## CH3CH(ads) on Ru(10-11)
rev-vdW-DF2 results
remark: this method missed its lab check; some starts fell apart, so it may be short-lived
formation energy with CH4(g) and H2(g) as reference states: 0.69 eV